| Formula | Space group | System | Functional | Remark | Result |
|---|---|---|---|---|---|
| monoclinic Pd3AgZn | #12 | neutral interstitial C atom, 30-atom host supercell, chemical potentials taken from the elemental phases | HSE | doubtful: it includes the strain energy of another functional's geometry | formation enthalpy 2.00 eV |
| tetragonal Hf2Ir2CoNiAl2 | #115 | Au-for-Ir substitution (site 1 of 2), 1 of 8 replaced | optPBE-vdW | doubtful | total magnetization of the cell 4.055 μ_B |
| InSbS4 | P2/m | - | r2SCAN+rVV10 | - | average volume per atom 23.0 Å^3/atom |
| monoclinic FrCuCl3 | #15 | neutral Cl vacancy (5-fold site), 30-atom host supercell, chemical potentials taken from the elemental phases | r²SCAN | - | formation enthalpy 1.28 eV |